First-principles data

clean Si(100)-p(2×2) with buckled dimers, band of the Mo-O stretch of O bonded to Mo and Si (mixed with the skeletal bend at Si bonded to O and three Si; one mode per cell) at the reacting site after the step MoO2Cl2 → MoO2Cl* + Cl*, 1.2 nm² surface cell
functional: rev-vdW-DF2
remark: the product may have lower forms
vibrational frequency in the harmonic approximation: 585 cm^-1

α-quartz silica, C(Si), charge 0, C2 symmetry, local vibrational mode: the 3rd highest of 6, in a phonon gap
functional: PBEsol at r²SCAN's lattice
remark: its lab check passed, but had no case like this
vibrational frequency in the harmonic approximation: 968 cm^-1